Simulation summary

## bare (100) face of Si0.5Ge0.5 reconstructed into a p(2×2) pattern of tilted dimers, recoil ejection of Ge from the surface, kick 25° from the outward normal at a random open azimuth to the Ge atom, which has 2 Ge-Ge and 1 Ge-Si bonds to the surface and is outermost, 1.22 nm² cell at 0 K, one trajectory after a recoil of 6.7 eV
r2SCAN molecular dynamics results
greatest force pulling the Ge back: 3.10 eV/Å
rise of the Ge at the greatest force: 1.00 Å
angle of its flight from the normal (as the Ge comes clear): 54 degrees
kinetic energy of its lateral motion (as the Ge comes clear): 0.32 eV
kinetic energy of the slab (as the Ge comes clear): 0.37 eV
largest displacement in the slab (as the Ge comes clear): 0.66 Å